bixbyite In2O3, Mo_In-N_O, lowest formation energy configuration for each q; HSE06 (remark: not checked against measurements); relaxation volume in charge state +2 with the Fermi level at the valence band maximum -1.5 Å^3; relaxation volume for q = +2, EF at the CBM 10.4 Å^3; min. slope of formation energy vs. (001) biaxial tensile strain across orientational variants of the defect, q = +2, EF = VBM -2 meV/%; largest (most positive) strain derivative of the formation energy among defect orientations, (001) biaxial tension, charge state +2, Fermi level at the valence band maximum 27 meV/%; dE_f/dε for uniaxial stress ∥ [110] (ε > 0 in tension, q = +2, EF = E_VBM, min. over orientations) -29 meV/%; max. dE_f/dε over orientations (uniaxial stress ∥ [110], tensile ε > 0, q = +2, EF = E_VBM) 28 meV/%